SiH3N(CH3)2* dissociating to SiH2N(CH3)2* + H* on Co/Si-terminated CoSi(100) at 3.2 Me-amd/nm², 1.56 nm² cell, Me-amd: N,N'-dimethylacetamidinate / harmonic transition-state theory on rev-vdW-DF2 (remark: this method missed its lab check on clean surfaces' barriers; it may split as it lands; the layer has a lower arrangement that the search missed; may be too fast, as any rise to the separated fragments isn't counted) / log10 k_fwd (s⁻¹) at 200 °C 11.8 / log10 k_fwd (s⁻¹) at 300 °C 12.1 / log10 k_fwd (s⁻¹) at 400 °C 12.3
nitrided SiO2 on 4H-SiC(11-20), N atom (bonded to 1 C at 1.56 Å and 2 Si at 1.77 to 1.80 Å; bonded to the added C; 1.1 Å into the 4H-SiC from the interface) at C on Si's site (charge 0; 2.3 Å into the 4H-SiC from the interface) in a stack / r²SCAN ΔSCF on HSE06 geometries (remark: atoms' shifts narrowly missed their lab check; one small model of the interface) / binding-energy separation between the N 1s core level and the 4H-SiC VBM (calibrated with one measured line) 396.86 eV
wurtzite ZnO with Y on 12.5% of the cation sites and compensating vacancies on 6.25% of the cation sites, stress-free, one quasi-random Zn39Y6O48 cell, single domain / r²SCAN+rVV10 (remark: this method missed its lab check) / d33 14.5 pm/V / d31 -6.3 pm/V / d15 -14.2 pm/V / effective piezoelectric coefficient d33,f of a clamped film along c 8.39 pm/V
reaction Al(CH3)(Cp)* → Al(Cp)* + CH3* on θ-CuAl2(101) / non-spin-polarized r²SCAN+rVV10//rev-vdW-DF2 in VASP (remark: the same calculation in rev-vdW-DF2 missed its lab check; these minima needn't be the lowest) / forward activation energy from the local minimum immediately preceding the transition state 0.236 eV / reverse barrier from the local minimum just after the transition state 0.840 eV
(0001) face of β-Si3N4 bearing 6.0 NH2 and 6.0 NH per 100 Å², reaction N-H* + SiH3Me → N-SiH2Me* + H2 (first ligand exchange), 1.50 nm² cell / r²SCAN+rVV10 (remark: charges from the smooth valence density) / transition-state Bader charge of the reacting nitrogen atom -1.89 e / transition-state Bader charge of the reacting silicon atom 2.73 e
bare (110) surface of rutile SnO2, C atom (in C2H3O2; bonded to 3 H and C) of reacted acetic acid (split into C2H3O2 (on Sn) and H (on O)), coverage 0.78 per nm² / PBEsol ΔSCF on r²SCAN+rVV10 geometries (remark: its lab check passed, but had no case like this; other products may be lower) / BE(C 1s) relative to E_vac of the surface prior to adsorption (single-line experimental calibration) 291.32 eV
F-covered Cu(100) at a coverage of 15.8 F atoms/nm², starting from the clean surface, 1.01 nm² cell / rev-vdW-DF2//r²SCAN+rVV10 (remark: a rebuilt layer, which a real surface needn't reach; r2SCAN+rVV10 missed its lab check on level shifts) / electronic work function 6.75 eV / ΔWF vs. unmodified surface 1.99 eV
GaAlSb2 [P-4m2], Zr on Ga's site, an ordered alloy / r²SCAN+rVV10 / number of singly occupied orbitals in the +1 charge state 0.0 / number of singly occupied orbitals in the 0 charge state 1 / on-site magnetic moment of Zr in the 0 charge state, integrated over the PAW sphere 0.55 Bohr magnetons